r²SCAN gives K2ZnGe2O6 (C2221, #20) a ratio of bulk modulus to shear modulus of 2.10, a longitudinal wave velocity of 4.61 km/s, a transverse elastic wave velocity vt of 2.49 km/s, a mean sound velocity vm of 2.77 km/s, a θD of 332 K and a minimum lattice thermal conductivity κ_min of 0.86 W m⁻¹ K⁻¹.